r2SCAN run on Sn5As4S (#139) finished: width of hyperbolic range = 0.00 eV, mean interband ε2 from 800 to 2500 nm = 37
r²SCAN+rVV10 run on InI2Br (#1) finished: electron effective mass = 1.20 electron masses
r2SCAN run on Ho2Al3Si2 (#12) finished: elastic constant (C46) = 1.3 GPa
r²SCAN+U run on LiFeP2O7 (#4) finished: shear modulus = 47.1 GPa, Young's modulus = 115 GPa, Poisson ratio = 0.22, density = 3.04 g/cm³, hydrostatic bulk modulus = 60.5 GPa, universal anisotropy index = 0.69
r2SCAN run on Ba4Pd2Pt (#122) finished: resistivity times mean free path along worst axis = 56.0 ×10⁻¹⁶ Ω m²
r2SCAN run on GdPb3 (#221) finished: states at the Fermi level per eV per atom of its element (Gd 5d) = 0.64, states at the Fermi level per eV per atom of its element (Gd 4f) = 0.21, states at the Fermi level per eV per atom of its element (Pb 6s) = 0.087, states at the Fermi level per eV per atom of its element (Pb 6p) = 0.52
r²SCAN+rVV10 run on BaSrIrCu (#160) finished: interband ε2 (3 eV) = 9.3, interband ε2 (5 eV) = 3.3
r2SCAN run on 2H delafossite AuAlO2 finished: mean Bader basin volume (Au) = 17.7 Å³, mean Bader basin volume (Al) = 3.3 Å³, mean Bader basin volume (O) = 11.8 Å³